Compound & Case & Method & Remark & (+3/+2) charge transition level above the VBM of amorphous HfO2 [eV] \\
\hline
missing O atom with N added, near the boundary of amorphous HfO2 on amorphous SiO2 & 0.3 angstroms inside the HfO2 (amorphous) from interface 1 & TASK & one site in one model; one charge is only metastable; the glass itself may hold the carrier; the same calculation in HSE06 missed its lab check & -0.96 \\